First-principles data

- (10-10) trigonal B2BaF2O6Zn3 surface (space group P-3), terminated by ZnF (out of ZnBF), with O, B (out of ZnBF) and O beneath: r2SCAN Δz of surface Zn (positive away from the slab center) -0.29 Å, Δz of surface F (positive away from the slab center) -0.51 Å
- (20-1) monoclinic La3RuSi3 surface (space group C2/m), La-terminated, with La and La beneath: r2SCAN Δz of surface La (positive away from the slab center) -0.12 Å
- HgZn3Se4 (space group Pmn21), (010) surface, ending in Zn2Se2 over Se: r2SCAN+rVV10 Δz of surface Zn (positive away from the slab center) -0.59 Å, Δz of surface Se (positive away from the slab center) 0.19 Å
- (01-12) rhombohedral Mo3Te4 surface (space group R-3), Te-terminated, with a half-occupied layer of Te and Mo beneath: r2SCAN Δz of surface Te (positive away from the slab center) -0.02 Å
- (110) rocksalt SeSn surface, terminated by a half-occupied layer of SeSn, with SeSn beneath: r2SCAN+rVV10 Δz of surface Sn (positive away from the slab center) -0.07 Å, Δz of surface Se (positive away from the slab center) 0.00 Å
- (20-1) monoclinic La2Ni2Y3 surface (space group C2/m), La-terminated, with Y beneath: r2SCAN Δz of surface La (positive away from the slab center) -0.24 Å
- (0001) rhombohedral MnO8Pt3 surface (space group R-3m), terminated by 4 O, with MnPt3 beneath: r2SCAN+rVV10 Δz of surface O (positive away from the slab center) 0.01 Å
- Nb2Ru (space group P-3m1), (10-10) surface, ending in NbRu over 2 Nb: r2SCAN Δz of surface Nb (positive away from the slab center) -0.08 Å, Δz of surface Ru (positive away from the slab center) -0.31 Å
- Ag2NiCr2S6 (space group C2/m), (11-1) surface, ending in S over AgCr: r2SCAN Δz of surface S (positive away from the slab center) 0.05 Å
- (100) triclinic AuF12Sb2 surface (space group P-1), F-terminated, with 2 F beneath: r2SCAN+rVV10 Δz of surface F (positive away from the slab center) 0.01 Å
- LaAg3Al2 (space group P6/mmm), (10-10) surface, ending in half a plane of LaAg over Al: r2SCAN Δz of surface La (positive away from the slab center) -0.40 Å, Δz of surface Ag (positive away from the slab center) -0.13 Å
- (011) orthorhombic Br3CdRb surface (space group Pnma), Br-terminated, with Cd beneath: r2SCAN+rVV10 Δz of surface Br (positive away from the slab center) 0.36 Å